According to r2SCAN, BiFe₂F₉ (P321, no. 150) (remark: not the ground state) has a magnetic moment of 0.8 μB per atom.

At the r2SCAN level, Cr₂AuSe₄ (Fd3̄m, no. 227) (up-up-down-down spin configuration) shows a magnetic moment of 0.0 μB per atom.

At the WC level, Pt2PdNi3 (P3m1) shows a magnetic moment of 0.5 μB per atom.

At the PBEsol+SOC level, NpCuPO (P4/nmm, no. 129) (+2.4% axial strain in the [001] direction) shows a magnetic moment of 0.7 μB per atom.